Calculated properties

Compound	Symmetry	System	Theory	Result
ordered In0.4Al0.6P	R3m, no. 160	-	PBEsol	cell length a 3.981 Å; c-axis length 48.85 Å; crystallographic density Dx 3.458 g/cc; average distance from each atom to its closest neighbor 2.408 Å; smallest first-neighbour distance of phosphorus 2.354 Å; maximum first-shell P–neighbour separation r_max 2.546 Å
Pb2CdSnS4	R3m, no. 160	on the lattice of Pb2CdSnSe4	r2SCAN	theoretical band gap 1.25 eV